Calculated properties

La2Ni2I (space group P-6m2), r2SCAN structure by r²SCAN + Boltzmann transport with a constant mean free path (remark: this method missed its lab check; without dispersion, so weakly bound layers or chains may lie too far apart; the mean Hall coefficient's sign depends on the scattering that is assumed; the bands' parts of the mean Hall coefficient nearly cancel, so unequal scattering could change even its sign; so anisotropic that a polycrystal's value can lie far from the mean) -> ordinary Hall coefficient for B ∥ a and ωcτ ≪ 1 at 295 K (RH < 0 for electrons) -3.73 ×10⁻¹⁰ m³/C, ordinary weak-field Hall coefficient at 295 K with the field along the c axis (negative for electron-like carriers) 6.73 ×10⁻¹⁰ m³/C, ordinary RH at 295 K (low-field limit, directional average, negative if electron-like) -0.244 ×10⁻¹⁰ m³/C
the gas-phase ion-pair formation e⁻ + TeHBr → TeBr⁺ + H⁻ + e⁻ by r²SCAN-D4//ωB97X-D3(BJ) (remark: not checked against measurements) -> thermochemical onset at 0 K 10.40 eV
H-terminated Si(110) (apart from the reaction site), band of the bend of SiH bonded to three Si (4 modes per cell) at the reacting site after the step SbH3(g) → SbH2* + H* (at two bonded surface atoms (bare Si and bare Si)), simulation cell of 1.3 nm² by rev-vdW-DF2 (remark: the product may have lower forms) -> intensity-weighted centroid of the harmonic frequencies 607 cm^-1
non-crystalline Ga2O3, Ga atom (neighbours O at 1.80, 1.86, 1.87 and 1.87 Å; nearest metal Ga at 2.99 Å; 2.43 Å from the defect) at interstitial H (charge +1; as a hydroxyl; nearest metals Ga at 2.4 Å, Ga at 2.4 Å, Ga at 2.7 Å, Ga at 2.7 Å and Ga at 2.7 Å) by HSE06 ΔSCF on r²SCAN geometries (remark: not checked against measurements; a learned potential made the glass; without the cell's charged background, about 0.2 eV higher per unit of positive charge) -> Ga 2p XPS binding energy shift vs. the mean over Ga atoms in the defect-free film 0.20 eV
Ce-doped polar orthorhombic HfO2 (Pca2₁) with Ce on 37.5% of cation sites, zero stress, one Hf20Ce12O64 SQS supercell, coherent switching path through the t-phase by r²SCAN+rVV10 (remark: not checked against measurements; the polar phase is strongly distorted) -> switching barrier Eb 4.1 meV per formula unit, energy difference between the reversed and initial states at fixed dopant positions -8.3 meV per formula unit, half the switched polarization along c 31.1 μC/cm²
the reaction BC* → B* + C* on Al-terminated Al3Ti(110) by harmonic transition-state theory on rev-vdW-DF2 (remark: this method missed its lab check on barriers; the surface itself rearranges; the saddle has no imaginary mode on a rigid slab) -> log10 of the reverse rate coefficient in s⁻¹ per surface site at 300 °C, for unit coverages of the reacting species 9.8
bare Co(0001) surface, tricarbonyl(trimethylenemethane)ruthenium adsorbed on a full inhibitor layer of (dimethylamino)trimethylsilane (bound by SiMe3(NMe2) → SiC5H14N* + ½ H2; 2.0 per nm²), 1.47 nm² slab cell, gas phase at 10 Pa by transition-state theory on r²SCAN+rVV10 (remark: not checked against measurements; it binds more strongly between the inhibitors; rates may be too high at low temperature; with estimated vibrations) -> log₁₀ of the equilibrium fractional surface coverage of the undissociated molecule at 250 °C, reactions excluded -7.9
Hf in place of Zr at the 180° domain wall on (100) in polar orthorhombic (Pca21) ZrO2, with the tetragonal pattern kept and the polar layers in register, charge 0, defect at (0, 0, 0) of the non-polar parent's cell, one defect per 51 Å² of wall by r²SCAN+rVV10 (remark: not checked against measurements) -> absolute energy difference between the two domains 0.000 eV
β-ZrF4 (-111) surface, reaction Zr* + 4 F* + TMEDA(g) → Zr vacancy + ZrF4(TMEDA)(g) (TMEDA = tetramethylethylenediamine) at a top Zr atom (originally bonded to 6 F), cell area 1.80 nm² by rev-vdW-DF2//r²SCAN+rVV10 (remark: not checked against measurements) -> ΔE_overall per atom removed 0.26 eV
hydroxyl-covered wurtzite ZnO(0001) (bridging OH coverage 5.6 nm⁻²), reaction HfCl4 → HfCl3* + Cl*, supercell area of 1.08 nm² by HSE06-D3(BJ)//r²SCAN+rVV10 (remark: not checked against measurements; the polar slab has an unscreened field) -> reaction energy from the separated reactants to the adsorbed products -3.81 eV
polar orthorhombic HfO2 (space group Pca2₁), in-plane cell vectors of the polar phase's (001) plane scaled by +1% biaxial strain, own orientation of lowest energy by LDA (remark: not checked against measurements) -> energy relative to the polar o-phase (Pca2_1) film -4.2 meV per formula unit
anatase TiO2(101) with 1.7 HCl per nm² adsorbed on the clean surface, removal of one surface atom as H2O(g), cell area 1.16 nm² by HSE06//r²SCAN+rVV10 (remark: not checked against measurements; an upper bound) -> removal energy of the most easily removed site found, with surface species providing any ligands 1.90 eV
beta-Si3N4 (space group P63/m), C on Si's site next to interstitial H, net spin 1 μB at charge 0 and 0 μB at charge -1, in a metastable form at charge -1 by r2SCAN (remark: one charge is never the lowest (negative U); it has rearranged away from the named sites; such barriers missed their lab check, and real ones can be far lower) -> electron capture barrier Eb (classical, CCD, initial charge state q = 0) 0.22 eV, Marcus barrier height for electron trapping at the defect with charge 0 0.00 eV, Marcus activation energy for hole capture by the defect in charge state -1 0.34 eV
a-In-Ga-Zn-O (In:Ga:Zn = 1:3:2) containing an H_i defect, mean value over the sites by DD-PBE0 (remark: a learned potential made the glass; not checked against measurements) -> lowest single-hop oxygen-to-oxygen proton migration barrier, charge +1 0.72 eV
monoclinic ZrO2 (space group P21/c), Cl on O's site next to Ge on Zr's site, charge +1, on the O site with 3 Zr at 2.05 to 2.16 Å, atom: Cl with 1 Ge at 2.32 Å, 2 Zr at 2.50 to 2.53 Å and 8 O at 2.70 to 2.99 Å, part of the defect by HSE06 ΔSCF on r²SCAN geometries (remark: such values missed their lab check, which had only other elements) -> Cl 2p core-level binding energy shift relative to substitutional Cl on the O site in charge state +1 -0.12 eV
RP-phase Sr3Ti2O7, (001) film at +2% biaxial strain, space group Cmc21, the ideal Ruddlesden-Popper cell's axes a ≤ b by LDA (remark: the same calculation in r2SCAN+rVV10 missed its lab check; functionals give different space groups; the cell is polar, so this may be a frozen ferroelectric's response; r2SCAN+rVV10 missed a lab check of how strain shifts anatase's soft mode) -> soft phonon frequency for polarization along a 89 cm^-1, ω_soft (E ∥ b) 89 cm^-1, frequency of the soft mode polarized along c 201 cm^-1, fractional soft-mode contribution to ε_ion along a 0.25, soft-mode dielectric strength normalised to the sum over all polar phonons (E ∥ b) 0.25, soft-mode share of the c-axis lattice permittivity 0.27
the reaction CHCHO* → CHCO* + H* on W(110) by optB88-vdW//rev-vdW-DF2 (remark: not checked against measurements) -> reaction energy with each species adsorbed separately -0.54 eV
gaseous AlCl2(OCH2CF3), name: dichloro(2,2,2-trifluoroethoxo)aluminium by ωB97M-V without VV10//ωB97X-D3(BJ) (remark: not checked against measurements) -> isotropic static electronic polarizability 11.6 Å3
polar orthorhombic HfO2 (space group Pca2_1) with compensating V_O on 1.56% of O sites and Al on 6.25% of cation sites, the dopants filling adjacent cation planes normal to the b axis in turn, no applied stress, Hf30Al2O63 supercell, polarity inversion in 32 f.u. via the lowest-energy unconstrained route found by LDA (remark: not checked against measurements) -> switching barrier Eb 20.2 meV per formula unit
amorphous multicomponent oxide with In, Ga and Zn cations in a mole ratio of 1:1:4, O atom (bonded to 2 Ga and 1 Zn; 2.77 Å from the defect) at an O vacancy holding two H (charge +2; as one H on metal and a hydroxyl; the missing O was bonded to 1 Ga and 2 Zn; nearest metals Ga at 1.8 Å, Zn at 1.9 Å, Zn at 2.9 Å, Ga at 3.3 Å and Zn at 3.4 Å) by LAK on r²SCAN geometries (remark: such values missed their lab check; a learned potential made the glass) -> ¹⁷O quadrupole coupling C_Q (eQV_zz/h) 4.61 MHz
amorphous Al3O3N, one Ar atom, at one cell's lowest site, centred 2.14 Å from the nearest atom of the undisturbed glass, closest contact Ar to Al 2.49 Å by r²SCAN+rVV10 (remark: not checked against measurements; a learned potential made the glass; bonds of the glass change) -> solution energy (relative to the free gas, negative if bound) 2.26 eV, ΔZPE of dissolution 0.04 eV
gaseous c-C2H4O⁻, doublet, rearranged, anion of: ethylene oxide by ωB97X-D3(BJ) (remark: the ion is at best metastable) -> net Hirshfeld charge on the O atom -0.54 e, Hirshfeld spin population on the O atom 0.22
gaseous Ru(allyl)2(cod), name: bis(allyl)(1,5-cyclooctadiene)ruthenium by r²SCAN-D4//ωB97X-D3(BJ) (remark: not checked against measurements) -> vertical ionization potential 7.39 eV, adiabatic IE 6.80 eV
NiSi (space group Pnma), (010) surface, MnP-type structure, axes b < a < c, 16.7 Å slab, relaxed in the 1×1 cell, cut between atomic planes 1.67 Å apart, with Ni and Si outermost on both sides, for the Ni atom 0.08 Å below the outermost atom by r2SCAN -> outward relaxation relative to the bulk-terminated position -0.13 Å, displacement parallel to the surface from the ideal bulk site 0.01 Å, q_Bader -0.47 e, closest Ni-Si contact 2.222 Å
Pca2₁ Hf0.5Zr0.5O2 with 6.25% Gd on cation sites and 3.12% F on anion sites, 0 GPa, Hf15Zr15Gd2O62F2 quasirandom supercell, single configuration by r²SCAN+rVV10 (remark: not checked against measurements) -> isotropic aggregate bulk modulus, (KV + KR)/2 213 GPa, GH 108 GPa
melt-quenched amorphous InGaZnO4 (quench rate 270 K/ps), O atom (bonded to 1 Ga and 2 Zn at 1.82 to 1.93 Å), defect-free, melt-quenched sample 1 by LAK on r²SCAN geometries (remark: such values missed their lab check; a learned potential made the glass) -> ¹⁷O quadrupole coupling C_Q (eQV_zz/h) 3.72 MHz
bare (010) face of alpha-phase MoO3, ligand transfer O* + Hhfac → O-H* + hfac*, which hands hfac to a top Mo atom (originally bonded to 6 O), cell area 1.29 nm² by r²SCAN+rVV10 (remark: a surface atom is also pulled from its site; the slab may be too thin) -> zero-point vibrational energy correction to the reaction energy, separated reactants to product -0.07 eV
pair of neutral Mg and Pd atoms in vacuum, head-on impact, CM-frame energies, lowest electronic state obtained by scalar-relativistic LDA (remark: not checked against measurements) -> r_min at 1 eV 1.716 Å, r_min at 3 eV 1.622 Å, r_min at 10 eV 1.442 Å, r_min at 30 eV 1.230 Å, r_min at 100 eV 0.980 Å, r_min at 300 eV 0.737 Å
CH2/NiAl(110) adsorption system with a bare substrate, coverage 1.08 × 10¹⁴ cm⁻², molecular state by RPBE -> shortest interfacial C-Ni bond, adsorbate C to substrate Ni 1.99 Å
diamond (carbon), substitutional calcium dopant (Ca_{C}) by r²SCAN with HSE06 band edges (remark: the host's gap may be too narrow) -> (+1/0) defect level above the top of the valence band 1.71 eV, donor ionization energy (+1/0) 3.59 eV, acceptor ionization energy (0/−1) 2.52 eV, (0/−1) defect level below the bottom of the conduction band 2.78 eV
methylated amorphous SiO2 (a model of SiOCH), with 2.8 Si-CH3 and 1.4 OH per nm², reaction O-[C3H9Si]* + RuCp2 → O-Ru(C5H5)* + [C3H9Si]C5H5 (RuCp2 = bis(cyclopentadienyl)ruthenium) at a full inhibitor layer of (dimethylamino)trimethylsilane (bound by SiMe3(NMe2) + H* → SiC3H9* + C2H7N; 0.7 per nm²), 1.45 nm² cell, gas at 10 Pa by transition-state theory on rev-vdW-DF2//r²SCAN+rVV10 (remark: not checked against measurements; a higher saddle may lie on the way; from a constrained structure, not a true saddle; one patch of a glass that a learned potential made; the slab may have a lower form; with estimated vibrations) -> log10(k/s⁻¹) from the adsorbed state at 250 °C -21.1
the gas-phase dissociative electron attachment e⁻ + SiHCl → SiH⁻ + Cl by PBE0-D3(BJ)//ωB97X-D3(BJ) (remark: not checked against measurements) -> thermochemical onset at 0 K 3.04 eV